Crystal, System, Method, Remark, Initial-state chemical shift of the O 1s binding energy from its mean in the defect-free film [eV], Initial-state O 1s core-level binding energy shift relative to the same atom in the defect-free structure [eV]
a-InGaZnO4 cooled at a rate of 270 × 10¹² K/s, "O atom (bonded to 3 In and 1 Ga; 2.98 Å from the defect) at an O vacancy holding two H (charge 0; as two H on metals; the missing O was bonded to 2 In, 1 Ga and 1 Zn; nearest metals Ga at 1.8 Å, In at 2.2 Å, In at 2.3 Å, Zn at 2.3 Å and In at 3.6 Å)", DFT-r2SCAN, not checked against measurements; a learned potential made the glass; with the core hole its sign may differ, -0.27, -0.48